DFT results

decomposition of CH3CCH* into CH2CCH* and H* over Si/Ti-terminated TiSi2(131) in the C54 phase (lattice constants ordered a < b < c) by harmonic transition-state theory on RPBE//rev-vdW-DF2 => log10 k_f(200 °C) in s⁻¹ 2.8, log10 k_f(300 °C) in s⁻¹ 4.5, log10 k_f(400 °C) in s⁻¹ 5.7, log10(k_rev/s⁻¹) at 300 °C, per site at unit coverages 7.7, log10 of the fraction of gas-phase collisions with the surface that lead to reaction at 300 °C 0.0